First-principles data

Within PBEsol, CuPt<sub>2</sub>Co in P4/mmm is found to have a lowest ω<sub>opt</sub>(Γ) (< 0 if imaginary) of 87.53 cm^-1.
AgLuS<sub>2</sub> in I4<sub>1</sub>md (3 GPa) was studied in DD-r2SCANH, where its computed minimum vertical band gap equals 3.629 eV.